Calculated properties

Calculations on Li2HgBr4 (I-4) with HSE06 yield a volume of 30.1 Å³ per atom.